Cd$_{4}$SnTe$_{5}$ (R-3m, no. 166); SOGGA; heat of formation -0.27 eV atom⁻¹
MgZr2Ti (P4/mmm); DFT-LDA (remark: doubtful); avg. Fermi velocity v$_{F}$ 2.960 10⁵ m/s
InGa$_{3}$Te$_{2}$S$_{2}$ (P3m1, no. 156); r2SCAN+D3(BJ); average volume per atom 26.9 Å3/atom
Au$_{2}$AgIn$_{2}$Sn (P-4m2, no. 115), -2.25% isotropic strain within the (001) plane; rMS-RPBEl; average volume per atom 22.9 Å3/atom
MoAlB$_{4}$ (P6/mmm, no. 191), uniaxially strained by -2.4% along [1-100], zero transverse strain; HSE06 hybrid DFT (remark: without LO-TO splitting); ω$_{max}$(Γ) 974 1/cm
Ti$_{2}$Sn (I4/mmm, no. 139), fixed Hf$_{2}$Sn cell; r2SCAN meta-GGA; computed E$_{gap}$ 0.00 eV
Mg$_{2}$Hf$_{2}$AsP$_{3}$ (Pm, no. 6); DFT (PBEsol); DOS within ~0.4 eV of E$_{F}$ 0.192 states/eV per atom; shear modulus (VRH average) 51.41 GPa; polycrystalline Young's modulus (Hill) 130.2 GPa; max. Γ phonon freq. (computed cell) 326.9 1/cm; mixing energy relative to MgHfAs$_{2}$ and MgHfP$_{2}$ in the R-3m structure 2.909 meV per atom; Voigt-Reuss-Hill Poisson ratio ν$_{VRH}$ 0.267
La$_{2}$Ru$_{3}$Pt (R-3m, no. 166); HSE06 hybrid DFT; computed E$_{gap}$ 0.00 eV
Ti$_{2}$MoC$_{2}$Si (P-6m2, no. 187); PET-MAD-S 1.6 (machine-learned potential); heat of formation -0.75 eV atom⁻¹
K2NaLiSSe (Pmm2); vdW-DF-C09; softest optical mode frequency at q = 0 (negative if unstable) 84.30 1/cm
MgCd3SeSTe2 (Pm); DFT (PBEsol); heat of formation -0.61 eV atom⁻¹
SrMgTi$_{2}$O$_{6}$ (Fm-3m, no. 225); r2SCAN meta-GGA; max. Γ phonon freq. (computed cell) 892.8 1/cm
CaInO$_{2}$Br (C2/m, no. 12); HSE06 hybrid DFT; average volume per atom 19.1 Å3/atom
In$_{2}$AlBN$_{4}$ (I-4, no. 82), uniaxially strained by +2% along [110], zero transverse strain; r2SCAN meta-GGA; computed E$_{gap}$ 1.70 eV
YPtAu$_{2}$ (I4/mmm, no. 139); r2SCAN meta-GGA; in-plane ρλ product 15.01 10⁻¹⁶ Ω m²; out-of-plane (c-axis) ρλ product 15.67 10⁻¹⁶ Ω m²
TiMoAl$_{2}$ (Imm2, no. 44); DFT (PBEsol); average volume per atom 15.3 Å3/atom